Computed values

Mo3Te8W [Pmm2]
functional: PBE
remark: doubtful
mean electron mass: 0.56 m_e

Pb5STe4 [I4/mmm]
functional: PBEsol
remark: doubtful: the gap is so narrow that the bands may be inverted
mean electron mass: 0.16 m_e

Al7As6P [Imm2]
functional: PBE
remark: doubtful
mean electron mass: 0.33 m_e

Cd2Mg3Se3Te2 [R3m]
functional: TPSS
mean electron mass: 0.15 m_e

AsGa2In3P4 [R3m], at 8 GPa
functional: PBE+D3
mean electron mass: 0.12 m_e

Ga4SiO8 [C2/m], at 1.5 GPa
functional: PBEsol
mean electron mass: 0.30 m_e

ZrPtS4 [P2/m]
functional: PBE+D3(BJ)
mean electron mass: 0.45 m_e

Cs2Pb2ClBr5 [Fmm2], -0.8% biaxial strain in the (010) plane
functional: rev-vdW-DF2
mean electron mass: 0.23 m_e

Sr2HfTiO6 [Amm2], +1.5% biaxial strain in the (001) plane
functional: PBE
mean electron mass: 2.09 m_e

Ba2O6SnZr [Fm-3m], at 6 GPa
functional: PBEsol
mean electron mass: 0.46 m_e

Cd4S2SeTe [Cm], -3% (001) biaxial strain, out-of-plane dimension fixed
functional: PBEsol
mean electron mass: 0.08 m_e

bronze-phase titanium dioxide
functional: AM05
mean electron mass: 1.98 m_e
measured: TiO2 (anatase, I41/amd): electron mass = 1 m_e (approximate)